WNbO5 in I4mm by GGA-PBE -> atomic volume 18.6 A^3/atom
MoTe2, freestanding sheet by GGA-PBE -> electron affinity 3.79 eV